{"formula": "Sc₂C", "sg": "Fd3̄m, #227", "xc": "DFT-r2SCAN", "cell length a [Å]": 9.481, "density [g/cm3]": 3.178, "avg. NN distance rNN [Å]": 2.294, "average distance from C to its 6 nearest neighbors [Å]": 2.294}
{"formula": "ordered Hg₀.₅Cd₀.₅S₀.₅Te₀.₅", "sg": "R3m, #160", "xc": "DFT-r2SCAN", "cell length a [Å]": 4.423, "cell parameter along the c axis [Å]": 21.63, "density [g/cm3]": 6.426, "avg. NN distance rNN [Å]": 2.626, "average distance from Hg to its 4 nearest neighbors [Å]": 2.701}
{"formula": "NbCrN", "sg": "P4/nmm", "measured": "a = 3.037, c = 7.391 Å (Z-phase)", "xc": "DFT-r2SCAN", "cell length a [Å]": 3.006, "cell parameter along the c axis [Å]": 7.360, "density [g/cm3]": 7.936, "avg. NN distance rNN [Å]": 2.080, "average nearest-neighbor distance for chromium atoms [Å]": 2.047}
{"formula": "V₅Ru", "sg": "Cmmm, #65", "xc": "DFT-r2SCAN", "cell length a [Å]": 4.226, "b [Å]": 8.953, "cell parameter along the c axis [Å]": 4.168, "density [g/cm3]": 7.492, "avg. NN distance rNN [Å]": 2.559, "average distance from V to its 8 nearest neighbors [Å]": 2.576}